DFT results

B3LYP-D4/C-PCM with no outer waters run on aqueous [Sb(OH)6]⁻, octahedral, singlet finished: shortest bond length from Sb to hydroxide = 2.013 Å, longest bond length from Sb to hydroxide = 2.027 Å